Computed values

compound & symmetry & case & method & remark & surface energy [J/m²] \\
\hline
HfCuSiAs & P4/nmm & (103) surface & r²SCAN+rVV10 & - & 1.73 \\
(11$\bar{2}$0)-oriented Co$_{4}$CeB surface & P6/mmm & - & r2SCAN meta-GGA & - & 2.07 \\
hafnium titanium carbide HfTi$_5$C$_3$ & C2/m & (11$\bar{1}$) surface & r2SCAN meta-GGA & - & 2.65 \\
MgGa2GeN4 & Pmn21 & (010) surface & r2SCAN meta-GGA & - & 1.82 \\
Mn$_2$GaC MAX phase & - & (10$\bar{1}$1) surface & r²SCAN+rVV10 & - & 1.88 \\
intermetallic Rh$_2$TaGa & Fm$\bar{3}$m & (110) surface & r2SCAN meta-GGA & - & 1.55 \\
Ag$_2$CuSbTe$_4$ & I$\bar{4}$2m & (110) surface & r²SCAN+rVV10 & - & 0.36 \\
orthorhombic Ni$_4$B$_3$ & - & (201) surface, spin-unpolarized & DFT (PBEsol) & - & 2.67 \\
Ba$_2$SrTeO$_6$ & R$\bar{3}$ & (01$\bar{1}$2) surface & r2SCAN meta-GGA & - & 1.03 \\
magnesium beryllium tin phosphide MgBe$_{15}$Sn$_{16}$P$_{32}$ & P$\bar{4}$ & (121) surface & r2SCAN meta-GGA & may be polar & 1.05 \\
thulium cobalt germanide TmCoGe$_2$ & Cmcm & (111) surface, spin-unpolarized & r2SCAN meta-GGA & - & 1.25 \\
intermetallic Zr$_2$Au & I4/mmm & (001) surface & r2SCAN meta-GGA & - & 1.50 \\
BaAl$_2$Sb$_2$O$_7$ & R32 & (0001) surface & r2SCAN meta-GGA & - & 0.65 \\
scandium sulfide Sc$_5$S$_3$ & Pnma & (011) surface & r2SCAN meta-GGA & - & 0.85 \\
lanthanum bismuth indium oxide La$_{24}$BiIn$_7$O$_{48}$ & Cm & (111) surface & r2SCAN meta-GGA & may be polar & 0.92 \\
intermetallic Sc$_2$Pd$_3$Ga & P$\bar{3}$m1 & (0001) surface & r2SCAN meta-GGA & - & 1.41 \\
intermetallic Nb$_6$InBi & Pm$\bar{3}$ & (312) surface & r2SCAN meta-GGA & - & 1.93 \\
Rb16Hg7PdF32 & P4/mmm & (100) surface & r2SCAN meta-GGA & - & 0.25 \\
Ti5Te & C2/m & (100) surface & DFT (PBEsol) & - & 1.52 \\
Pr3Al4Si6 & P-3m1 & (10-12) surface & r2SCAN meta-GGA & - & 0.84 \\
B19 MoPt & - & (001) surface & r2SCAN meta-GGA & - & 2.38 \\
magnesium cadmium zinc telluride Mg$_7$Cd$_{24}$ZnTe$_{32}$ & Fmm2 & (113) surface & r2SCAN meta-GGA & - & 0.42 \\
L12 MnPd$_3$ & Pm$\bar{3}$m & (100) surface & r2SCAN meta-GGA & - & 1.72 \\
CaB$_5$O$_7$F$_3$ & Cmc2$_1$ & (010) surface & r2SCAN meta-GGA & - & 0.37 \\